Calculated properties

Crystal & Case & Theory & Remark & Average As nearest-neighbor distance [Å] & off-centre displacement of arsenic [Å] & Average bond length of the replaced host atom before doping [Å] \\
\hline
InP (F-43m) with As on 1.56% of the P sites (3.1×10²⁰ cm⁻³) & periodic array of neutral dopants, at the undoped r2SCAN+rVV10 lattice, site symmetry -43m & DFT (r2SCAN) & not checked against measurements & 2.608 & 0.00 & 2.549 \\